Calculated properties

compound  space group  system  functional  result  observed
AgMg<sub>6</sub>Zn<sub>3</sub>  P6<sub>3</sub>mc  -  r2SCAN, from the optical spectrum  Drude plasma frequency 4.99 eV  -
C<sub>2</sub>Re<sub>2</sub>W  P6<sub>3</sub>/mmc  -  DFT (LDA)  reflectance at a wavelength of 58.4 nm from time-dependent density functional theory 41.4 %; reflectance at a wavelength of 30.4 nm from time-dependent density functional theory 0.55 %; TD-DFT optical penetration depth δ<sub>p</sub> at λ = 58.4 nm 4.5 nm; TD-DFT optical penetration depth δ<sub>p</sub> at λ = 30.4 nm 24.3 nm  -
silver dichloride  I4<sub>1</sub>/amd  -  DFT-r2SCAN  transparency bandwidth above the lowest plasmon energy 2.85 eV; hyperbolic bandwidth 1.23 eV; CIELAB chroma 41; L* 81; a* (CIE 1976 L*a*b*) -13; CIELAB yellow-blue coordinate b* 39  -
MgCd2ZnSb4  Pc  temperature: 600, bands: hse06, carriers: holes, doping: 19  r2SCAN's bands fitted to HSE06's (with spin-orbit coupling)  E<sub>g</sub> used (HSE06+SOC) 0.56 eV  -
N<sub>2</sub>WZn  P6<sub>3</sub>/mmc  -  DFT-HSE06  calculated min. direct gap 2.39 eV  -
Cu2AlGe2Si2BAs8  P-4  -  DFT-HSE06  V/N 20 Å³ per atom  -
marcasite LiO2  Pnnm  -  DFT-r2SCAN  lowest optical phonon frequency 159 cm^-1  -
CaCuPt2O6  Immm  -  r2SCAN+U  calculated min. direct gap 0.96 eV  -
NiO2  R-3m  -  DFT-r2SCAN  enthalpy of formation -0.9 eV atom⁻¹  -
BeGe4O9  C2/m  -  DFT-HSE06  V/N 9 Å³ per atom  -
K<sub>4</sub>Pd<sub>2</sub>PoSSe<sub>2</sub>  Cm  -  vdW-DF-cx  net spin moment 0.0 Bohr magnetons per atom  -
B<sub>6</sub>MoNb<sub>2</sub>Tc  Amm2  -  DFT-r2SCAN  maximum local magnetic moment 0.38 Bohr magnetons; net magnetization 0.00 T; spin polarization ratio at the Fermi energy (absolute value) 0.00 %; lowest energy among non-FM spin configurations, referenced to FM -11 meV per magnetic atom  -
IrLiPSc  F-43m  -  Meep, on r2SCAN with the gap of HSE06  polarization extinction ratio (PER) of the wire grid at 365 nm 31.8 dB; pass-axis transmittance of the wire grid at 365 nm 64 %  -
SiP  P63/mmc  -  r2SCAN+rVV10  volumetric mass density 2.38 g/cm3; E<sub>hull</sub> (compound itself excluded from the hull) -39 meV atom⁻¹; cohesive energy 4.35 eV atom⁻¹  SiP (Cmc21): density 2.4 g/cm³ (powder)
wurtzite silicon carbide  -  -  full matrix elements in PBEsol, on HSE06's bands  μ<sub>n</sub> computed using full matrix elements 1700 cm² V⁻¹ s⁻¹  -
Al<sub>9</sub>InNi<sub>6</sub>Tb<sub>2</sub>  P6/mmm  -  phonons alone in PBEsol, at 300 K  electronic mean free path ℓ at room temperature 12.4 nm  -
(31-2)-oriented N<sub>5</sub>Zr<sub>4</sub> surface  C2/m  -  DFT-PBEsol  specific surface energy 1.4 J/m²  -
ClNa<sub>4</sub>O<sub>12</sub>V<sub>3</sub>Zn<sub>3</sub>  P6<sub>3</sub>  -  DFT-r2SCAN  net spin moment 0.0 Bohr magnetons per atom  -
BiNd<sub>2</sub>O<sub>2</sub>  I4/mmm  -  DFT-r2SCAN  reflectance contrast between polarisations at 633 nm 51 points; red-green coordinate a* minus yellow-blue coordinate b* 37  -
Tl2Ca2Pb2Mg3Ge4S16  I-42d  -  DFT-HSE06  enthalpy of formation -0.9 eV atom⁻¹  -
GaAl4N5  R3m  temperature: 300, grain: 20, mass of: Ga, mass: 27.0  Boltzmann equation in r2SCAN, with Ga's mass set to 27  wave-like tunneling fraction of the lattice thermal conductivity at room temperature from the Boltzmann transport equation in r2SCAN with the mass of one element altered 0.00 %; Γ<sub>4ph</sub>/Γ<sub>total</sub> of heat-carrying phonons at room temperature (r2SCAN, BTE, mass of one element changed) 2.0 %; phonon mean free path at 50% cumulative lattice thermal conductivity at room temperature (BTE, r2SCAN, one element's mass changed) 166.2 nm; lattice thermal conductivity along the a axis at room temperature from the Boltzmann transport equation in r2SCAN with the atomic mass of one element changed 246.72 W/(m·K); b-direction κ<sub>ph</sub> at room temperature from the Peierls–Boltzmann equation at the r²SCAN level, with one element assigned a different atomic mass 246.72 W/(m·K); phonon thermal conductivity in the c direction at room temperature from the BTE with r2SCAN force constants and one element assigned a different mass 209.16 W/(m·K)  -
CdHgP<sub>4</sub>  Pc  -  r2SCAN+rVV10  volumetric mass density 5.28 g/cm3; E<sub>hull</sub> (compound itself excluded from the hull) 26 meV atom⁻¹; cohesive energy 2.80 eV atom⁻¹  -
CsH<sub>3</sub>Mg  P6<sub>3</sub>/mmc  -  DFT-r2SCAN  V/N 18 Å³ per atom  -
O<sub>9</sub>Ta<sub>2</sub>V<sub>4</sub>  P-3c1  -  HSE06, on the structure from r2SCAN+U  optical permittivity ε<sub>opt</sub> 6.72  -